Computed values

formula  space group  functional  energy of formation [eV/atom]
CoMoPoO6  P21212  r²SCAN+U+rVV10  -1.54